{"compound": "BaCo2As2", "space_group": "I4/mmm", "method": "DFT (PBEsol)", "heat of formation [eV/atom]": -0.66}
{"compound": "Fe1 O6 Sr2 Ti1", "space_group": "R-3m, rhombohedral", "method": "r2SCAN meta-GGA", "maximum atomic magnetic moment μ_max [μ_B]": 3.84, "μ0M [T]": 0.40, "energy by which FM order is favored over the best competing order [meV per magnetic atom]": 10}